HSE06 ΔSCF on r2SCAN+rVV10 geometries predicts that a C atom (in C6H20HfLaN3O2; bonded to 3 H, N and La) of the adsorbed product of the step La-O-H* + Hf(NMe2)4 → La-O-Hf(NMe2)3* + HNMe2 (earlier: LaCp3 binds at O-H and loses Cp as CpH, then H2O replaces the grafted group's Cp with OH, releasing CpH (twice)) on α-cristobalite SiO2(101) with 4.9 single silanols per nm² (coverage 0.61 per nm²) (remark: not checked against measurements; the product may have lower forms; less sure, as electrons probably drifted into a level that the hole pulls down) has a C 1s core-electron binding energy shift (ΔCEBE) relative to C coordinated by 3 H and one N in the free TDMAH molecule of 0.81 eV.